Computed values

| Crystal | Case | Functional | Remark | Result |
|---|---|---|---|---|
| GaN, layered hexagonal, buckling suppressed by constraint, Lu dopant on 25% of cation sites | σ = 0, single SQS configuration, Ga36Lu12N48 | r2SCAN+rVV10 | not checked against measurements | a-axis lattice constant 3.456 angstrom; lattice constant c 4.679 angstrom |
| Ca-Ti co-doped wurtzite AlN with 8.33% Ca and 8.33% Ti on the cation sites | (0001) epitaxial film, 0% biaxial strain, alloy modeled by one Al40Ca4Ti4N48 SQS | r2SCAN+rVV10 | not checked against measurements | a-axis lattice constant 3.180 angstrom; lattice constant c 5.020 angstrom |
| polar Pca2₁ phase of ZrO2 with 6.25 cat.% Y and compensating vacancies on 1.56% of O sites | (111) epitaxial film, +1% biaxial strain, alloy modeled by one Zr30Y2O63 SQS | r2SCAN+rVV10 | not checked against measurements | a-axis lattice constant 5.298 angstrom; unit-cell dimension along the b axis 5.097 angstrom; lattice constant c 5.131 angstrom |
| Lu/Nb co-substituted Pca2₁ HfO2 (Lu on 3.12% of cation sites, Nb on 3.12% of cation sites) | σ = 0, single SQS configuration, Hf30LuNbO64 | r2SCAN+rVV10 | not checked against measurements | a-axis lattice constant 5.234 angstrom; unit-cell dimension along the b axis 5.021 angstrom; lattice constant c 5.046 angstrom |